DFT results

1. strontium titanium niobium oxide (Sr4Ti3NbO12) [Im-3m]: r²SCAN+U 4d-projected local density of states at the Fermi level per eV per strontium atom 0.027, 3d-projected local density of states at the Fermi level per eV per titanium atom 0.93, 4d-projected local density of states at the Fermi level per eV per niobium atom 0.96, 2p-projected local density of states at the Fermi level per eV per oxygen atom 0.021
2. erbium disilicide [Cmcm]: DFT (r2SCAN) 5d-projected local density of states at the Fermi level per eV per erbium atom 0.54, 3p-projected local density of states at the Fermi level per eV per silicon atom 0.30
3. La-Zn-Al compound La3Zn2Al7 [R-3m]: DFT (r2SCAN) 5d-projected local density of states at the Fermi level per eV per lanthanum atom 0.47, 4f-projected local density of states at the Fermi level per eV per lanthanum atom 0.072, 3d-projected local density of states at the Fermi level per eV per zinc atom 0.007, 3p-projected local density of states at the Fermi level per eV per aluminum atom 0.13
4. potassium thallium neptunium selenide (K4TlNp3Se8) [R-3m]: r²SCAN+rVV10 6s-projected local density of states at the Fermi level per eV per thallium atom 0.75, 6p-projected local density of states at the Fermi level per eV per thallium atom 0.006, 6d-projected local density of states at the Fermi level per eV per neptunium atom 0.10, 5f-projected local density of states at the Fermi level per eV per neptunium atom 0.52, 4p-projected local density of states at the Fermi level per eV per selenium atom 0.23
5. YZn5 [P6/mmm]: DFT (r2SCAN) 4d-projected local density of states at the Fermi level per eV per yttrium atom 0.83, 3d-projected local density of states at the Fermi level per eV per zinc atom 0.007
6. Zr-Sn compound Zr3Sn [Pmmn]: DFT (r2SCAN) 4d-projected local density of states at the Fermi level per eV per zirconium atom 0.91, 5s-projected local density of states at the Fermi level per eV per tin atom 0.010, 5p-projected local density of states at the Fermi level per eV per tin atom 0.12
7. calcium copper silicide (CaCuSi) [Imm2]: DFT (r2SCAN) 3d-projected local density of states at the Fermi level per eV per calcium atom 0.26, 3d-projected local density of states at the Fermi level per eV per copper atom 0.12, 3p-projected local density of states at the Fermi level per eV per silicon atom 0.49
8. In-Sn compound In2Sn [Fm-3m]: DFT (r2SCAN) 5s-projected local density of states at the Fermi level per eV per indium atom 0.076, 5p-projected local density of states at the Fermi level per eV per indium atom 0.14, 5s-projected local density of states at the Fermi level per eV per tin atom 0.069, 5p-projected local density of states at the Fermi level per eV per tin atom 0.13
9. yttrium scandium arsenide (YSc4As5) [Immm]: DFT (r2SCAN) 4d-projected local density of states at the Fermi level per eV per yttrium atom 0.12, 3d-projected local density of states at the Fermi level per eV per scandium atom 0.12, 4s-projected local density of states at the Fermi level per eV per arsenic atom 0.00, 4p-projected local density of states at the Fermi level per eV per arsenic atom 0.076
10. Y-Pd-In compound Y6Pd2In [Immm]: DFT (r2SCAN) 4d-projected local density of states at the Fermi level per eV per yttrium atom 0.74, 4d-projected local density of states at the Fermi level per eV per palladium atom 0.084, 5s-projected local density of states at the Fermi level per eV per indium atom 0.025, 5p-projected local density of states at the Fermi level per eV per indium atom 0.25
11. calcium manganese silicide (Ca2MnSi2) [C2/m]: DFT (r2SCAN) 3d-projected local density of states at the Fermi level per eV per calcium atom 0.23, 3d-projected local density of states at the Fermi level per eV per manganese atom 0.45, 3p-projected local density of states at the Fermi level per eV per silicon atom 0.13
12. Y4Ge3 [I-43d]: DFT (r2SCAN) 4d-projected local density of states at the Fermi level per eV per yttrium atom 0.086, 4s-projected local density of states at the Fermi level per eV per germanium atom 0.001, 4p-projected local density of states at the Fermi level per eV per germanium atom 0.006
13. Ba-Rh-Zn-Ga compound BaRhZn2Ga [P4/mmm]: DFT (r2SCAN) 5d-projected local density of states at the Fermi level per eV per barium atom 1.23, 4d-projected local density of states at the Fermi level per eV per rhodium atom 0.42, 3d-projected local density of states at the Fermi level per eV per zinc atom 0.008, 4s-projected local density of states at the Fermi level per eV per gallium atom 0.013, 4p-projected local density of states at the Fermi level per eV per gallium atom 0.38
14. Mg3Au4Al7 [C2/m]: DFT (r2SCAN) 5d-projected local density of states at the Fermi level per eV per gold atom 0.061, 3p-projected local density of states at the Fermi level per eV per aluminum atom 0.29
15. Mg-Mn-Ga compound MgMnGa [P21/m]: DFT (r2SCAN) 3d-projected local density of states at the Fermi level per eV per manganese atom 0.42, 4s-projected local density of states at the Fermi level per eV per gallium atom 0.035, 4p-projected local density of states at the Fermi level per eV per gallium atom 0.23
16. Y-Ag-Zn compound YAg5Zn2 [Immm]: DFT (r2SCAN) 4d-projected local density of states at the Fermi level per eV per yttrium atom 1.01, 4d-projected local density of states at the Fermi level per eV per silver atom 0.046, 3d-projected local density of states at the Fermi level per eV per zinc atom 0.006
17. MgHf2Ti [P4/mmm]: DFT (r2SCAN) 5d-projected local density of states at the Fermi level per eV per hafnium atom 1.11, 3d-projected local density of states at the Fermi level per eV per titanium atom 0.69
18. HfTiSnC [P-6m2]: DFT (r2SCAN) 5d-projected local density of states at the Fermi level per eV per hafnium atom 0.49, 3d-projected local density of states at the Fermi level per eV per titanium atom 0.78, 5s-projected local density of states at the Fermi level per eV per tin atom 0.022, 5p-projected local density of states at the Fermi level per eV per tin atom 0.21, 2p-projected local density of states at the Fermi level per eV per carbon atom 0.057
19. strontium yttrium sulfide (Sr3Y4S8) [C2/m]: r²SCAN+rVV10 4d-projected local density of states at the Fermi level per eV per strontium atom 0.22, 4d-projected local density of states at the Fermi level per eV per yttrium atom 0.61, 3p-projected local density of states at the Fermi level per eV per sulfur atom 0.038
20. Th-Cd-Sn compound Th2Cd3Sn3 [Pmmm]: DFT (r2SCAN) 6d-projected local density of states at the Fermi level per eV per thorium atom 0.68, 5f-projected local density of states at the Fermi level per eV per thorium atom 0.48, 4d-projected local density of states at the Fermi level per eV per cadmium atom 0.010, 5s-projected local density of states at the Fermi level per eV per tin atom 0.047, 5p-projected local density of states at the Fermi level per eV per tin atom 0.39
21. Co-Ni-Rh compound Co2Ni5Rh [Pbam]: DFT (r2SCAN) 3d-projected local density of states at the Fermi level per eV per cobalt atom 0.90, 3d-projected local density of states at the Fermi level per eV per nickel atom 0.66, 4d-projected local density of states at the Fermi level per eV per rhodium atom 0.43
22. Ba3Sr2Al5Sn [P-6m2]: DFT (r2SCAN) 5d-projected local density of states at the Fermi level per eV per barium atom 0.43, 4d-projected local density of states at the Fermi level per eV per strontium atom 0.24, 3p-projected local density of states at the Fermi level per eV per aluminum atom 0.39, 5s-projected local density of states at the Fermi level per eV per tin atom 0.005, 5p-projected local density of states at the Fermi level per eV per tin atom 0.44
23. V-Ru compound V2Ru [C2/m]: DFT (r2SCAN) 3d-projected local density of states at the Fermi level per eV per vanadium atom 0.72, 4d-projected local density of states at the Fermi level per eV per ruthenium atom 0.44
24. Ba-Pt-Ga compound Ba4Pt2Ga3 [C2/m]: DFT (r2SCAN) 5d-projected local density of states at the Fermi level per eV per barium atom 0.62, 5d-projected local density of states at the Fermi level per eV per platinum atom 0.22, 4s-projected local density of states at the Fermi level per eV per gallium atom 0.031, 4p-projected local density of states at the Fermi level per eV per gallium atom 0.46
25. scandium silver sulfide (Sc2AgS) [Cmcm]: DFT (r2SCAN) 3d-projected local density of states at the Fermi level per eV per scandium atom 0.76, 4d-projected local density of states at the Fermi level per eV per silver atom 0.052, 3p-projected local density of states at the Fermi level per eV per sulfur atom 0.045
26. SrCa2SiO [P4/mmm]: DFT (r2SCAN) 4d-projected local density of states at the Fermi level per eV per strontium atom 0.005, 3d-projected local density of states at the Fermi level per eV per calcium atom 0.005, 3p-projected local density of states at the Fermi level per eV per silicon atom 0.010, 2p-projected local density of states at the Fermi level per eV per oxygen atom 0.00
27. Ca-Au-Zn compound Ca2AuZn [P21/m]: DFT (r2SCAN) 3d-projected local density of states at the Fermi level per eV per calcium atom 0.61, 5d-projected local density of states at the Fermi level per eV per gold atom 0.048, 3d-projected local density of states at the Fermi level per eV per zinc atom 0.005
28. LaYZnGa [F-43m]: DFT (r2SCAN) 5d-projected local density of states at the Fermi level per eV per lanthanum atom 1.12, 4f-projected local density of states at the Fermi level per eV per lanthanum atom 0.11, 4d-projected local density of states at the Fermi level per eV per yttrium atom 1.17, 3d-projected local density of states at the Fermi level per eV per zinc atom 0.014, 4s-projected local density of states at the Fermi level per eV per gallium atom 0.037, 4p-projected local density of states at the Fermi level per eV per gallium atom 0.18
29. Pd5AuIn6 [Cmmm]: DFT (r2SCAN) 4d-projected local density of states at the Fermi level per eV per palladium atom 0.19, 5d-projected local density of states at the Fermi level per eV per gold atom 0.079, 5s-projected local density of states at the Fermi level per eV per indium atom 0.13, 5p-projected local density of states at the Fermi level per eV per indium atom 0.27
30. Ta-Co-Ru-Ga compound TaCoRuGa [F-43m]: DFT (r2SCAN) 5d-projected local density of states at the Fermi level per eV per tantalum atom 0.35, 3d-projected local density of states at the Fermi level per eV per cobalt atom 0.33, 4d-projected local density of states at the Fermi level per eV per ruthenium atom 0.31, 4s-projected local density of states at the Fermi level per eV per gallium atom 0.012, 4p-projected local density of states at the Fermi level per eV per gallium atom 0.18
31. Ta-Rh-Pt compound TaRhPt2 [P4/mmm]: DFT (r2SCAN) 5d-projected local density of states at the Fermi level per eV per tantalum atom 0.27, 4d-projected local density of states at the Fermi level per eV per rhodium atom 0.20, 5d-projected local density of states at the Fermi level per eV per platinum atom 0.099
32. Sr-Ag-Sn compound SrAgSn3 [I4mm]: DFT (r2SCAN) 4d-projected local density of states at the Fermi level per eV per strontium atom 0.15, 4d-projected local density of states at the Fermi level per eV per silver atom 0.044, 5s-projected local density of states at the Fermi level per eV per tin atom 0.053, 5p-projected local density of states at the Fermi level per eV per tin atom 0.28